DFT results

[DFT (r2SCAN)] Hf4NiPd (P4/mcc): closest Ni–Ni contact distance = 2.66 Å, closest Pd–Pd contact distance = 2.66 Å, Hf–Ni nearest-neighbor distance = 2.71 Å